Computed values

- Cs₂Nd₂PaS₆ (C2/m): r²SCAN+rVV10 shifted to the HSE06 gap (remark: 4f levels left out) theoretical onset above band gap 0.07 eV, onset of direct absorption at 10 per μm 2.11 eV, direct absorption at 589 nm 9.8 per μm, efficiency of an ideal solar cell 0.5 μm thick by direct absorption 21.4 %
- Hf5Te4 (I4/m): r2SCAN mean Bader basin volume (Hf) 17.4 Å³, mean Bader basin volume (Te) 32.7 Å³
- TiV4Ir5 (Pmma): r2SCAN log moment slope with log volume 6.93, hydrostatic bulk modulus 272 GPa
- Mg₆PtCu₅ (Cmmm): r2SCAN states at Fermi level with spin-orbit coupling 0.30 per eV per atom, cohesive energy with spin-orbit coupling 3.11 eV/atom
- Sr₂IrSi₂ (C2/m): r2SCAN elastic constant (C44) 50.4 GPa, elastic constant (C55) 36.9 GPa, elastic constant (C66) 36.1 GPa, elastic constant (C15) -5.6 GPa, elastic constant (C25) 7.2 GPa, elastic constant (C35) 2.4 GPa
- Tl₃CeF₆ (P2₁/c): r²SCAN+U energy above hull 74 meV/atom, density 6.73 g/cm³
- ScTi₄S₈ (R3̄m): r2SCAN unscreened plasma energy of free electrons 3.12 eV, least unscreened plasma energy over polarisations 1.82 eV, sunlight absorbed by an opaque piece 64 %, daylight through a 10 nm film 45 %, mean interband ε2 from 800 to 2500 nm 4.6
- HgHfS₂ (P3m1): r²SCAN+rVV10 shifted to the HSE06 gap refractive index at 589 nm (across c) 3.58, refractive index at 589 nm (along c) 2.85